Computed values

Formula  Case  Functional  Remark  Result
dehydrated a-SiO2 (strained, exposed Si sites, 1.4 free OH nm⁻²)  surface O atom (bonded to Si, and to C of the adsorbate; 1.9 Å below the adsorbate-free surface's top heavy atom) beside reacted hexafluorobutadiene (inserted into a surface Si-O bond), coverage 0.69 per nm²  HSE06 ΔSCF on r2SCAN+rVV10 geometries  its lab check passed, but had no case like this; one small patch, and a learned potential made the glass; the surface is metastable, as it has a lower form; other products may be lower  BE(O 1s) relative to E_vac of the surface prior to adsorption (single-line experimental calibration) 539.15 eV; oxygen 1s core-electron binding energy shift (ΔCEBE) from the same level in the substrate 0.99 eV
La-doped HfO2/SiO2 gate stack on Si(001)  mean line of the regular O atoms inside the amorphous SiO2 on the channel's lower face in a stack  HSE06 ΔSCF  one small model of the interface; includes this model's interface dipole  O 1s binding energy relative to the Si valence band maximum, calibrated to one experimental peak 531.92 eV
amorphous Al2O3 with a surface fluorine density of 7.2 nm⁻²  surface O atom (bonded to O and 3 Al; 3.6 Å below the adsorbate-free surface's top heavy atom) beside reacted XeF2 (split into Xe (with no bond to the surface) and 2 × F (on Al)), coverage 0.90 per nm²  HSE06 ΔSCF on r2SCAN+rVV10 geometries  its lab check passed, but had no case like this; one small patch, and a learned potential made the glass; the surface is metastable, as it has a lower form; other products may be lower; less sure, as electrons probably drifted into a level that the hole pulls down  BE(O 1s) relative to E_vac of the surface prior to adsorption (single-line experimental calibration) 539.59 eV; oxygen 1s core-electron binding energy shift (ΔCEBE) from the same level in the substrate 1.87 eV
(-111)-oriented monoclinic HfO2 after surface hydroxylation (2.3 × 10¹⁴ terminal and 2.3 × 10¹⁴ bridging OH groups/cm²)  surface O atom (bonded to 2 H and Hf; donating an H bond to Cl; 0.2 Å above the adsorbate-free surface's top heavy atom) beside reacted Si2Cl6 (split into Cl5Si2 (on Hf and O) and Cl (on Hf)), coverage 0.76 per nm²  HSE06 ΔSCF on r2SCAN+rVV10 geometries  its lab check passed, but had no case like this; other products may be lower  BE(O 1s) relative to E_vac of the surface prior to adsorption (single-line experimental calibration) 539.16 eV; oxygen 1s core-electron binding energy shift (ΔCEBE) from the same level in the substrate 3.96 eV
hydroxyl-covered monoclinic ZrO2(-111) with a bridging OH density of 4.5 × 10¹⁴ cm⁻²  O atom (in C4H13N2OZr; bonded to H and Zr, and to Zr of the surface) of the adsorbed product of the step O-Zr(NMe2)3* + H2O → O-Zr(NMe2)2(OH)* + HNMe2 (earlier: Zr(NMe2)4 binds at O-H and loses NMe2 as HNMe2), coverage 0.75 per nm²  r2SCAN ΔSCF on r2SCAN+rVV10 geometries  its lab check passed, but had no case like this; the product may have lower forms  BE(O 1s) relative to E_vac of the surface prior to adsorption (single-line experimental calibration) 536.70 eV; oxygen 1s core-electron binding energy shift (ΔCEBE) from the same level in the substrate 2.04 eV; initial-state component of the O 1s binding energy shift with respect to the substrate line 0.93 eV; ΔBE_final(O 1s) vs. substrate peak 1.11 eV
2×1-reconstructed Si(100) slab with both atoms of every dimer singly Cl-terminated  O atom (in C7H6O; bonded to C, and to Si of the surface) of reacted benzaldehyde (inserted into a surface Si-Si bond), coverage 0.85 per nm²  HSE06 ΔSCF on r2SCAN+rVV10 geometries  its lab check passed, but had no case like this; other products may be lower  BE(O 1s) relative to E_vac of the surface prior to adsorption (single-line experimental calibration) 537.29 eV
bare (100) face of TiN  O atom (bonded to C; 5.3 Å above the adsorbate-free surface's top heavy atom) of intact adsorbed Mo(CO)6, coverage 0.86 per nm²  RPBE ΔSCF on r2SCAN+rVV10 geometries  its lab check passed, but had no case like this; a charge-transfer final state, so the main line may lie higher  BE(O 1s) relative to the Fermi edge with single-line experimental calibration 533.51 eV
bare Mo(110) surface  O atom (bonded to C, and to 2 Mo of the surface) of intact adsorbed HCOOH, coverage 0.89 per nm²  r2SCAN ΔSCF on r2SCAN+rVV10 geometries  -  BE(O 1s) relative to the Fermi edge with single-line experimental calibration 531.31 eV
bare Ru(0001) surface  O atom (bonded to C, and to Ru of the surface) of intact adsorbed CF3COOH, coverage 0.99 per nm²  PBEsol ΔSCF on r2SCAN+rVV10 geometries  its lab check passed, but had no case like this  BE(O 1s) relative to the Fermi edge with single-line experimental calibration 530.45 eV
hydroxylated MgO(111), with 13.1 bridging OH per nm²  surface O atom (bonded to H and 3 Mg, and to Hf of the adsorbate; 0.2 Å above the adsorbate-free surface's top heavy atom; one of 2 alike) beside the adsorbed product of the step O-H* + Hf(NMe2)4 → O-Hf(NMe2)3* + HNMe2, coverage 1.09 per nm²  r2SCAN ΔSCF on r2SCAN+rVV10 geometries  its lab check passed, but had no case like this; the product may have lower forms  BE(O 1s) relative to E_vac of the surface prior to adsorption (single-line experimental calibration) 534.38 eV; oxygen 1s core-electron binding energy shift (ΔCEBE) from the same level in the substrate 2.15 eV; initial-state component of the O 1s binding energy shift with respect to the substrate line 1.79 eV; ΔBE_final(O 1s) vs. substrate peak 0.36 eV
monoclinic HfO2(010) between TiN(001) electrodes  O atom (bonded to 2 Hf at 1.97 to 2.10 Å and 1 Ti at 2.08 Å; 3.0 Å from the defect's centre; 2.0 Å into the monoclinic HfO2(010) from the electrode's outer plane) at interstitial F (2.0 Å into the monoclinic HfO2(010) from the electrode's outer plane) in a stack  r2SCAN ΔSCF  atoms' shifts narrowly missed their lab check; one small model of the interface; the stack has a lower, rebuilt form; includes a wider rearrangement of the stack; atoms move off their sites; the oxide's binding energies are probably too high  O 1s XPS peak position in binding energy (EF = 0, calibrated to one measured peak) 530.79 eV